Simulation summary

PdCd, (110)-oriented film, about 11 Å thick; PBEsol; work function φ: 4.30 eV
tetragonal Ca2Cu4Zn3Al (space group P-4m2), neutral zinc vacancy defect (5-fold site), 30-atom cell; PBEsol; average DOS within approximately ±0.4 eV of the Fermi level: 0.440 states/eV per atom
Ag2CuSnSe4 (space group I-4), neutral Cu-on-Sn antisite, 32-atom cell; HSE06; average DOS within approximately ±0.4 eV of the Fermi level: 0.501 states/eV per atom
trigonal KBaVF6 (space group P3m1); optB88-vdW; maximum local spin moment: 1.778 μ_B
cubic Sc6Sn2N(111) slab (space group Fm-3m), 20.5 Å film; HSE12; computed bandgap energy: 0.00 eV
Sr2PtAl (space group R3m), neutral Pt vacancy, 28-atom cell; HISS; average DOS within approximately ±0.4 eV of the Fermi level: 0.672 states/eV per atom
triclinic Cd2Hg3Zn2Te7 (space group P1), substitutional indium impurity at the mercury site (site 3 of 3), 1 in 6; HSE06; computed largest spacing between adjacent energy levels near the Fermi level: 0.731 eV; computed E_gap (HOMO-LUMO): 0.000 eV
defect stannite zinc gallium selenide (space group I-42m); r2SCAN; a-axis lattice constant: 5.462 Å; lattice parameter c: 11.28 Å
cubic LaAuSn(110) slab (space group F-43m), 7.3 Å film; r2SCAN+D3(BJ); work function φ: 3.69 eV
In3Ga3AlAs7 (space group P1), neutral Al-on-Ga antisite (site 2 of 3), 28-atom cell, from the pure elements; r2SCAN; defect formation enthalpy ΔHf: -0.36 eV
hexagonal Mg6CoSn2 (space group P-62m), neutral antisite tin on the magnesium sublattice (8-fold site), 27-atom cell, from the pure elements; PBEsol (remark: doubtful: a label or description may not fit the structure that was computed); defect formation enthalpy ΔHf: -0.51 eV
rhombohedral Sc4PtNi3(11-20) slab (space group R-3m), 11.2 Å film; PBEsol; E_surf: 1.45 J/m^2
η2-AlCu, substitutional mercury impurity at the aluminum site (next to 3 Al and 8 Cu), 5% Hg; PBEsol; average DOS within approximately ±0.4 eV of the Fermi level: 0.221 states/eV per atom
cubic TaMn (space group Pm-3m); r2SCAN; a-axis lattice constant: 3.045 Å; mass per unit volume: 13.88 g/cc; average distance from each atom to its closest neighbor: 2.637 Å; min. internuclear distance: 2.637 Å
tetragonal DyTi2In4 (space group I4/mmm); PET-OMat-S (machine-learned potential); elastic stiffness coefficient c44: 46.13 GPa; highest Γ-point phonon frequency of the simulation cell: 227.7 cm-1; Poisson's ratio (Voigt–Reuss–Hill average): 0.263; longitudinal wave velocity of the polycrystalline aggregate: 4.096 km/s; transverse wave speed cT in a polycrystalline solid: 2.323 km/s; ΘD (elastic): 274.4 K
cubic Cs2NaWF6 (space group Fm-3m), neutral cesium vacancy defect, 30-atom cell; PBEsol (remark: doubtful: the average over energy may be far from the value at the Fermi level itself, and can even change the other way); average DOS within approximately ±0.4 eV of the Fermi level: 0.865 states/eV per atom
tetragonal ordered GaAs0.8Sb0.2 (space group I-4m2), neutral arsenic vacancy defect (site 1 of 2), 30-atom cell, from the pure elements; r2SCAN; defect formation enthalpy ΔHf: 3.70 eV
tetragonal LaPdNiSb2(100) slab (space group P4/nmm), 4.6 Å film; PBEsol; average DOS within approximately ±0.2 eV of the Fermi level: 0.554 states/eV per atom
Au2Ag8In (space group C2/m), (001) surface, 18.7 Å film; r2SCAN; average distance from each atom to its closest neighbor: 2.861 Å; film thickness t from the outermost nuclear positions: 18.11 Å; min. internuclear distance: 2.805 Å
Heusler ZrPd2In(110) slab, 6.9 Å film; r2SCAN; average distance from each atom to its closest neighbor: 2.764 Å; film thickness t from the outermost nuclear positions: 4.699 Å; min. internuclear distance: 2.734 Å
cubic TaMnCoGa (space group F-43m), substitutional nickel impurity at the cobalt site, 1 in 8; GAM (remark: doubtful: it includes the strain energy of another functional's geometry); substitution energy E_sub: 0.21 eV
tetragonal KNa2NiO2 (space group I4/mmm), substitutional iron impurity at the nickel site, 1 in 5; r2SCAN (remark: doubtful: two programs disagree under PBEsol); average DOS within approximately ±0.4 eV of the Fermi level: 0.087 states/eV per atom
tetragonal Mg6CuZn(100) slab (space group I4/mmm), 11.0 Å film; HSE06; work function φ: 3.91 eV
monoclinic Ca2RuSi2(001) slab (space group C2/m), 8.8 Å film; PBEsol; computed bandgap energy: 0.00 eV